{"compound": "amorphous ternary oxide containing indium and zinc in a mole ratio of 1 to 5", "system": "12 In atoms, pristine structure from quench run 3", "method": "LAK on r2SCAN geometries", "remark": "such values missed their lab check, which had only other elements; a learned potential made the glass", "all-site mean magnitude of C_Q (e²qQ/h) for ¹¹⁵In [MHz]": 185, "site-averaged magnitude of the ¹¹⁵In NMR quadrupolar coupling C_Q (6 sites with 5 O in the first coordination shell) [MHz]": 204, "site-averaged magnitude of the ¹¹⁵In NMR quadrupolar coupling C_Q (6 sites with 6 O in the first coordination shell) [MHz]": 166}